Simulation summary

In experiments on SiC (P63mc), the thermal conductivity is 4.9 W/(cm K), or 490 W/(m K) (4H, 298 K, high purity). Within r2SCAN + Boltzmann transport (3- and 4-phonon and isotope scattering), 4H-SiC (4H polytype, averaged over directions) (remark: not checked against measurements) is found to have a lattice thermal conductivity κ_L at 200 K of 933 W/(m K), a lattice thermal conductivity κ_L at 300 K of 429 W/(m K), a lattice thermal conductivity κ_L at 400 K of 270 W/(m K) and a lattice thermal conductivity κ_L at 600 K of 155 W/(m K).

Within r2SCAN+rVV10, pyridine adsorbed on amorphous Al2O3 with 7.2 OH per nm² (coverage 0.90 per nm², intact) (remark: one small patch, and a learned potential made the glass; the surface is metastable, as it has a lower form) is found to have a shortest interfacial N-Al bond, adsorbate N to substrate Al of 2.04 Å.